Simulation summary

| formula | space group | system | functional | result |
|---|---|---|---|---|
| Ge₂SiN₄ | Cc | neutral missing N atom (v_N) (site 4 of 4), 28-atom cell | LDA | net spin moment of the cell 0.952 μB; largest spin moment on one atom 0.410 μB |
| (101̄1) SiC₂ surface | P3̄m1 | 11.9 Å film | PBEsol | work function 4.47 eV |
| α-Sr₃P₂O₈ | R3̄m | neutral missing P atom (v_P), 52-atom cell, from the pure elements | PBEsol | formation energy 12.99 eV |
| (0001) LiAg₂ surface | P3̄m1 | 6.8 Å film | PBEsol | density of states within about 0.2 eV of the Fermi level 0.319 states/eV per atom |